Calculated properties

DFT (LDA) gives hexagonal Sc₂WB₆ (P6/mmm) (remark: without LO-TO splitting) a top zone-centre optical mode of 892 cm^-1.

hybrid DFT (HSE06) gives hexagonal YScCTe (P6₃mc) a lowest q = 0 optical phonon frequency ν_opt (minus sign if imaginary) of 76.84 cm^-1.